beta-silicon nitride, neutral interstitial N, Si-rich limit, 28-atom supercell by PET-OMat-S (machine-learned potential) → formation enthalpy 7.0 eV
CdMnTe$_{2}$ (space group #8), neutral vacancy on the Te sublattice (next to 3 Cd and 1 Mn), 32-atom cell, chemical potentials of the pure elements by PET-OMat-S (machine-learned potential) → formation enthalpy 2.6 eV
ordered Hf$_{0.5}$Zr$_{0.5}$S$_{1.5}$Se$_{0.5}$ (space group #156), neutral interstitial O atom, 24-atom cell, chemical potentials of the pure elements by r2SCAN+D3(BJ) (remark: doubtful) → formation enthalpy -1.2 eV
cubic gallium arsenide, neutral vacancy on the Ga sublattice, As-rich limit, 32-atom supercell by r²SCAN (remark: doubtful: it includes the strain energy of another functional's geometry) → formation enthalpy 3.1 eV
ordered Ge$_{0.5}$Si$_{2.5}$N$_{4}$ (space group #82), neutral interstitial H atom, 56-atom cell, chemical potentials of the pure elements by r2SCAN+D3(BJ)-ATM (remark: doubtful: a missing or small moment may come from starting with too little spin, or none) → formation enthalpy 3.3 eV
CuCrS$_{2}$ (copper chromium disulfide) (space group #160), neutral vacancy on the S sublattice (6-fold site), 28-atom cell, chemical potentials of the pure elements by PET-OMat-S (machine-learned potential) → formation enthalpy 2.5 eV
YIn$_{3}$N$_{4}$ (space group #221), neutral vacancy on the N sublattice (next to 4 In and 2 Y), 32-atom cell, chemical potentials of the pure elements by PET-OMat-S (machine-learned potential) → formation enthalpy 1.2 eV
ordered Ge$_{1.5}$Si$_{1.5}$N$_{4}$ (space group #146), neutral interstitial O atom, 28-atom cell, chemical potentials of the pure elements by rSCAN (remark: doubtful: it includes the strain energy of another functional's geometry) → formation enthalpy 0.6 eV
ordered CdHf$_{0.5}$Zr$_{0.5}$O$_{3}$ (space group #146), neutral Zr-on-Cd antisite defect (site 2 of 2), 30-atom cell, chemical potentials of the pure elements by r²SCAN (remark: doubtful: it includes the strain energy of another functional's geometry) → formation enthalpy -3.2 eV
Bi$_{5}$SbTe$_{6}$ (space group #156), neutral vacancy on the Bi sublattice (site 2 of 5), 36-atom cell, chemical potentials of the pure elements by optB88-vdW (remark: doubtful: it includes the strain energy of another functional's geometry) → formation enthalpy 1.5 eV
HfTaSi$_{2}$ (space group #166), neutral vacancy on the Hf sublattice, 28-atom cell, chemical potentials of the pure elements by PET-OMAD-S (machine-learned potential) → formation enthalpy 2.1 eV
Ni3Si (space group Pm-3m), neutral H interstitial, 32-atom cell, Si-rich by PBE → formation enthalpy -0.1 eV
ordered ZnS$_{0.5}$Se$_{0.5}$ (space group #156), neutral interstitial O atom, 36-atom cell, chemical potentials of the pure elements by LAK (remark: doubtful: it includes the strain energy of another functional's geometry) → formation enthalpy 0.0 eV
SnSi$_{2}$Ge$_{3}$ (space group #8), neutral Sn-on-Si antisite defect (next to 2 Ge, 1 Si and 1 Sn), 36-atom cell, chemical potentials of the pure elements by SevenNet-0 (machine-learned potential) → formation enthalpy 0.3 eV
L1₁-ordered PtCu, neutral vacancy on the Pt sublattice, Pt-rich limit, 32-atom supercell by PBE → formation enthalpy 1.8 eV
NbW3S7Se (space group Pm), neutral S vacancy (site 7 of 7), 24-atom cell, from the pure elements by PBE+D3(BJ) → formation enthalpy 3.1 eV
ordered Cd$_{0.2}$Zn$_{0.8}$Se (space group #8), neutral Cd-on-Zn antisite defect (site 2 of 4), 30-atom cell, chemical potentials of the pure elements by PBEsol+D3(BJ) (remark: doubtful: it includes the strain energy of another functional's geometry) → formation enthalpy 0.2 eV
ordered Si$_{0.5}$Ge$_{0.5}$ (space group #4), neutral vacancy on the Ge sublattice (site 5 of 8), Ge-rich limit, 32-atom supercell by r²SCAN (remark: doubtful) → formation enthalpy 3.2 eV
SnWS$_{2}$TeSe (space group #156), neutral vacancy on the Se sublattice, 24-atom cell, chemical potentials of the pure elements by rev-vdW-DF2 (remark: doubtful: it includes the strain energy of another functional's geometry) → formation enthalpy 0.1 eV
Ru4GeSi3 (space group R3), neutral Ru vacancy (next to 1 Ge, 6 Ru and 6 Si), 32-atom cell, from the pure elements by PBEsol → formation enthalpy 1.6 eV
TaWMoN$_{3}$ (space group #156), neutral vacancy on the W sublattice, 24-atom cell, chemical potentials of the pure elements by revTPSS (remark: doubtful: it includes the strain energy of another functional's geometry) → formation enthalpy -1.1 eV
TiPtSi (space group #119), neutral vacancy on the Pt sublattice, (001) biaxial strain ε = -0.8% (indexed on the ordered crystal's axes), 24 atoms per cell, elemental reference states by MS2 (remark: doubtful: it includes the strain energy of another functional's geometry) → formation enthalpy 3.3 eV
Cd$_{6}$Se$_{5}$Te (space group #146), neutral interstitial Te, 24-atom cell, chemical potentials of the pure elements by SevenNet-l3i5+D3(BJ) (machine-learned potential) → formation enthalpy 1.4 eV
ordered LuAl$_{0.5}$Ga$_{0.5}$B$_{4}$ (space group #38), neutral vacancy on the B sublattice (site 1 of 5), 24-atom cell, chemical potentials of the pure elements by MACE-MPA-0 (machine-learned potential) → formation enthalpy 1.6 eV